DFT results

Q: What does AMSET without the carriers' screening of phonons (r²SCAN's bands fitted to HSE06's, with spin-orbit coupling) give for half-Heusler TiNiGe (F-43m) (temperature: 300, bands: hse06, carriers: holes, doping: 19)?
A: The intrinsic hole–polar-phonon scattering rate at 300 K is 13.2 per ps and the Seebeck coefficient calculated with AMSET at 300 K and a hole concentration of 10¹⁹ cm⁻³ is 449 μV/K.